| Crystal | Symmetry | System | Theory | WF [eV] |
|---|---|---|---|---|
| HfNb₂Sn₂Zr | I4mm | (100)-oriented surface, 8.0-Å-thick slab | GGA-PBEsol | 4.30 |
| NbRh | Pmma | (001)-oriented surface, 4.8-Å-thick slab | GGA-PBEsol | 4.36 |